First-principles data

bixbyite Y$_{2}$O$_{3}$, calcium–nitrogen complex (Ca$_\text{Y}$–N$_\text{O}$), charge +1, spin 1/2, on the Y site with 6 O at a mean 2.28 Å, about C1 symmetry, nucleus: Y with 6 O at 2.24 to 2.35 Å, 5.01 Å from the atom with the most spin by DFT-HSE06 (remark: the isotropic part lacks core polarization) => principal ⁸⁹Y hyperfine value (smallest in size) -1.44 MHz, principal ⁸⁹Y hyperfine value (middle in size) -1.48 MHz, principal ⁸⁹Y hyperfine value (largest in size) -1.99 MHz